Simulation summary

Formula, System, Functional, Remark, Result
β-gallium oxide, "Li-H pair (Li_Ga–H_i), in its lowest form at each charge", DD-r2SCAN, the supercell may bias an open shell's anisotropy; not checked against measurements, "slope of the formation energy with tensile biaxial strain in the (001) plane (charge +1, Fermi level at the valence band top) -137 meV/%; slope of the formation energy with tensile strain under uniaxial stress along [100] (charge +1, Fermi level at the valence band top) -98 meV/%"
OH-terminated α-cristobalite SiO2(101) bearing 4.9 single Si–OH groups per square nanometer, "N atom (in C6H19N3Sb; bonded to 2 C and Sb; accepting an H bond from O) of reacted Sb(NMe2)3 (turned into C6H19N3Sb (with H from the slab, on O)), coverage 0.61 per nm²", r2SCAN on r2SCAN+rVV10 geometries, other products may be lower, Bader charge of N (ground state) -1.27 e